Calculated properties

LDA predicts that VSb in P6/mmm (remark: doubtful: it includes the strain energy of another functional's geometry) has an energy of formation of -0.13 eV/atom.
TPSS predicts that rock-salt indium arsenide in Fm$\bar{3}$m has a density of states within about 0.4 eV of the Fermi level of 0.534 states/eV per atom.
PBEsol predicts that KLaF$_4$ in P4/mmm has an energy of formation of -3.75 eV/atom.
HSE06 predicts that In$_3$AsSb$_2$ in F222 has a density of states within about 0.4 eV of the Fermi level of 0.356 states/eV per atom.
PET-OMat-S+D3(BJ) (machine-learned potential) predicts that Heusler TiFe$_2$Si has an energy of formation of -0.80 eV/atom.
MS1 gives Zr4MnFeZn2 in P4/mmm (1 + 1 superlattice) a density of states within about 0.4 eV of the Fermi level of 0.548 states/eV per atom.
PET-OMat-S (machine-learned potential) gives Cu$_6$PtNiIrCo in P1 (periodic 2/2 multilayer) an energy of formation of 0.00 eV/atom.
SOGGA gives Sn$_2$Ca$_3$Sr$_3$O in P3m1 (periodic 1/1 multilayer) an energy of formation of -1.03 eV/atom.
HISS gives W$_2$MnMgO$_8$ in P$\bar{1}$ (periodic 2/2 multilayer) (remark: not the ground state) a largest spin moment on one atom of 4.404 μB.
r2SCAN gives CsRbCd$_2$SbBi in Pma2 (periodic 2/2 multilayer) (remark: doubtful: the k-mesh, or the interpolation on it, may be too coarse) a density of states within about 0.4 eV of the Fermi level of 0.119 states/eV per atom.
WC gives Cr$_2$V$_2$NbTa in Imm2 (periodic 1/1 multilayer) a density of states within about 0.4 eV of the Fermi level of 0.625 states/eV per atom.
r2SCAN predicts that CuMoTi in P4/nmm has a density of states within about 0.4 eV of the Fermi level of 0.522 states/eV per atom.
vdW-DF-cx gives Cu2SnSb in P-6m2 a density of states within about 0.4 eV of the Fermi level of 0.374 states/eV per atom.
r2SCAN predicts that Mg$_4$CaBaSb$_4$ in Cmmm (periodic 1/1 multilayer) (remark: doubtful) has a hole mass (harmonic mean over directions) of 0.352 m_e.
r2SCAN+rVV10 gives CoTiB$_3$ in Cmcm an energy of formation of -0.77 eV/atom.
HSE06 predicts that AlRbAsH in R3m has a density of 3.356 g/cm³, a mean distance to the nearest neighbour of 2.136 Å, a lattice constant a of 4.087 Å, a lattice constant c of 19.33 Å and a mean distance from As to its 3 nearest neighbours of 2.486 Å.
r2SCAN predicts that MoFe3 in Cmcm (remark: doubtful) has a volume of 12.6 Å³/atom.
mBEEF predicts that hexagonal WC in P-6m2 has a density of states within about 0.4 eV of the Fermi level of 0.156 states/eV per atom.
PBEsol gives Ba2AuAs in Fm-3m an energy of formation of -0.93 eV/atom.
HSE06 predicts that the barium calcium oxide BaCaO4 in #65 ((1+1) SL) has a mean distance from Ca to its 10 nearest neighbours of 2.650 Å.
HSE06 gives Sr$_2$SbBr in R$\bar{3}$m a theoretical band gap of 1.65 eV.
PBEsol predicts that Ti2In2N in R-3m has an energy of formation of -0.94 eV/atom.
HSE06+D3 predicts that In$_2$SeSH$_2$ in Pm (periodic 2/2 multilayer) has a theoretical band gap of 2.41 eV.
TASK gives Bi$_2$Eu$_4$O in I4/mmm a net moment of 4.00 μB/atom.